Simulation summary

CuCr$_3$ [No. 65]; SevenNet-0 (machine-learned potential) (remark: without LO-TO splitting); highest phonon wavenumber at q = 0 (without LO–TO splitting): 323 1/cm
BaZnHgGa2 [Imm2]; PET-OMAD-S (machine-learned potential) (remark: without LO-TO splitting); highest phonon wavenumber at q = 0 (without LO–TO splitting): 174 1/cm
C$_{22}$H$_8$NiO$_6$S$_{12}$ [No. 14]; r2SCAN+D3(BJ) (remark: without LO-TO splitting); highest phonon wavenumber at q = 0 (without LO–TO splitting): 3240 1/cm
In$_3$PtZr$_4$ [No. 123]; SevenNet-0 (machine-learned potential) (remark: without LO-TO splitting); highest phonon wavenumber at q = 0 (without LO–TO splitting): 180 1/cm
GaCu$_4$Mg$_3$ [No. 139]; HSE06 (remark: without LO-TO splitting); highest phonon wavenumber at q = 0 (without LO–TO splitting): 290 1/cm
W$_2$ZnMgO$_8$ [No. 3]; CHGNet 0.3.0 (machine-learned potential) (remark: without LO-TO splitting); highest phonon wavenumber at q = 0 (without LO–TO splitting): 803 1/cm
VCo2 [Immm]; PBEsol (remark: without LO-TO splitting); highest phonon wavenumber at q = 0 (without LO–TO splitting): 273 1/cm
Al$_4$Ag$_5$Mg [No. 123]; r2SCAN (remark: doubtful: it relaxed to a cell whose proportions differ from the given one's by over 8%; without LO-TO splitting); highest phonon wavenumber at q = 0 (without LO–TO splitting): 265 1/cm
BaNa2GeSSe3 [P1]; SevenNet-l3i5+D3(BJ) (machine-learned potential) (remark: without LO-TO splitting); highest phonon wavenumber at q = 0 (without LO–TO splitting): 351 1/cm
AgCu$_7$ [No. 225]; PET-OMAD-S (machine-learned potential) (remark: without LO-TO splitting); highest phonon wavenumber at q = 0 (without LO–TO splitting): 270 1/cm
ordered Si$_{0.5}$Ge$_{0.375}$Sn$_{0.125}$ [No. 25], +4.5% (010) biaxial strain; PBEsol (remark: without LO-TO splitting); highest phonon wavenumber at q = 0 (without LO–TO splitting): 371 1/cm
Al3B3N4As2 [P3m1]; PET-OMAD-S (machine-learned potential) (remark: without LO-TO splitting); highest phonon wavenumber at q = 0 (without LO–TO splitting): 1136 1/cm